Calculated properties

Task: estimate the r2SCAN-D4/SMD//B3LYP-D4 result for the aqueous cleavage of the Si-O bond of Si(OSiH3)3-OSiH3 (a cluster model of SiO2) by OH⁻ with N(CH3)4⁺ (3 further explicit waters, etchant at 1 mol/L, its parts already together, associative path) (remark: this method missed its lab check).
Answer: G_rel of the reactant complex (RC) at 25 °C, with the infinitely separated reactants set to zero 33.0 kJ mol⁻¹, free energy of the Si–O bond-forming transition state TS1 relative to the isolated reactants at 25 °C 51.2 kJ mol⁻¹, free energy of the adduct intermediate relative to the isolated reactants at 25 °C 2.6 kJ mol⁻¹, G_rel(TS2) at 25 °C (Si–O bond rupture, isolated reactants = 0) 29.6 kJ mol⁻¹ and product-complex free energy at 25 °C, referenced to the free reactants -19.2 kJ mol⁻¹